| crystal | system | theory | remark | ⁶⁷Zn NMR quadrupolar coupling parameter C_Q [MHz] |
|---|---|---|---|---|
| amorphous GaZnO_x (Ga/Zn = 1/2) | Zn atom (bonded to 4 O; 3.56 Å from the defect) at an O vacancy holding two H (charge +2; as one H on metal and a hydroxyl; the missing O was bonded to 1 Ga and 3 Zn; nearest metals Zn at 1.7 Å, Zn at 2.0 Å, Zn at 2.9 Å, Ga at 3.0 Å and Zn at 3.1 Å) | HSE06 on r2SCAN geometries | such values missed their lab check; a learned potential made the glass; includes a lasting rearrangement of the glass; the sign means little, as η is near 1 | 18.4 |